| formula | case | method | d(Ni–N) at the transition state for the bond being cleaved [Å] | ν_imag of the transition state (magnitude, slab frozen) [1/cm] | net Bader charge of the adsorbate at the transition state [e] | ZPE difference between transition state and initial state [eV] |
|---|---|---|---|---|---|---|
| the reaction Ni(CH3CH(CH3)NC(CH3)NC(CH3)CH3)(iPr-amd)* → Ni(iPr-amd)* + CH3CH(CH3)NC(CH3)NC(CH3)CH3* on Al/Ni-terminated NiAl(110) | iPr-amd: N,N'-diisopropylacetamidinate | rev-vdW-DF2 | 2.67 | 66 | -2.17 | -0.07 |